DFT results

At the transition-state theory on r2SCAN+rVV10 level, the reaction O-H* + Ru(tmm)(CO)3 → O-Ru(CO)3(tmm·H)* (Ru(tmm)(CO)3 = tricarbonyl(trimethylenemethane)ruthenium) at a full inhibitor layer of (dimethylamino)trimethylsilane (bound by SiMe3(NMe2) + H* → SiC3H9* + C2H7N; 2.8 per nm²), less one molecule per cell, on OH-terminated amorphous SiO₂ (4.1 OH nm⁻²) (1.45 nm² cell, gas at 10 Pa) (remark: not checked against measurements; one patch of a glass that a learned potential made; the slab has a lower form; with estimated vibrations) shows an Arrhenius activation energy of the surface reaction starting from the adsorbed state at 250 °C of 1.59 eV, a log10 of the pre-exponential factor for the reaction from the adsorbed state in s⁻¹ at 250 °C of 11.9, a log10 k_fwd (k_fwd in s⁻¹, adsorbed reactant) at 250 °C of -3.4, a log10 of the backward rate constant (s⁻¹) at 250 °C of 1.8 and a log10 of the one-way (forward) rate per site in s⁻¹ at 250 °C, with no reverse reaction of -11.5.

According to transition-state theory on optB88-vdW//r2SCAN+rVV10, the reaction Ru(EtCp)2 → C14H17Ru* + H* (by C-H scission, and then H2O leaves to the gas; Ru(EtCp)2 = bis(ethylcyclopentadienyl)ruthenium) at a full inhibitor layer of aniline (bound by aniline + OH* → C6H6N* + H2O; 3.6 per nm²), less one molecule per cell, on wurtzite CoO(0001) with 5.7 bridging OH per nm² (a model of cobalt's native oxide) (1.40 nm² cell, gas at 10 Pa) (remark: not checked against measurements; an unconfirmed saddle; the reference layer relaxed to a lower form; this method nearly closes the oxide's gap; with estimated vibrations) has an Arrhenius activation energy of the surface reaction starting from the adsorbed state at 250 °C of 1.93 eV, a log10 k_fwd (k_fwd in s⁻¹, adsorbed reactant) at 250 °C of -6.1 and a log10 of the reaction probability at 250 °C of -15.1.